DFT results

Task: estimate the r²SCAN + SOC result for stibnite-type BiSbSe3.
Answer: spin splitting ΔEVB 0.00 meV, linear-in-k valence-band spin-splitting parameter 0.00 eV Å, conduction-band spin splitting 0.00 meV and conduction-band spin-splitting coefficient α 0.00 eV Å

Task: estimate the r²SCAN + SOC result for CdLaKBr6 (P-31c).
Answer: spin splitting ΔEVB 0.00 meV, linear-in-k valence-band spin-splitting parameter 0.00 eV Å, conduction-band spin splitting 0.00 meV and conduction-band spin-splitting coefficient α 0.00 eV Å

Task: estimate the r²SCAN + SOC result for Sr3Al3Ge2SbO14 (P321).
Answer: spin splitting ΔEVB 12 meV and conduction-band spin splitting 0.00 meV

Task: estimate the r²SCAN + SOC result for SrLiB3S6 (Cc).
Answer: spin splitting ΔEVB 2 meV and conduction-band spin splitting 1 meV

Task: estimate the r²SCAN + SOC result for P2S3 (Pmn2_1).
Answer: spin splitting ΔEVB 21 meV and conduction-band spin splitting 10 meV

Task: estimate the r²SCAN + SOC result for C11H12O3 (C2).
Answer: spin splitting ΔEVB 0.00 meV and conduction-band spin splitting 0.00 meV

Q: What does r²SCAN + SOC give for BiI2Cl (C2/m)?
A: The spin splitting ΔEVB is 0.00 meV, the linear-in-k valence-band spin-splitting parameter is 0.00 eV Å, the conduction-band spin splitting is 0.00 meV and the conduction-band spin-splitting coefficient α is 0.00 eV Å.

Q: What does r²SCAN + SOC give for AlGeP (P3m1)?
A: The spin splitting ΔEVB is 0.00 meV and the conduction-band spin splitting is 0.00 meV.